Computed values

1. In2GaAl3N6 (Cm): PBEsol shortest bond length from N to its first coordination sphere 1.887 Å, longest N–neighbour distance in the first coordination sphere 2.167 Å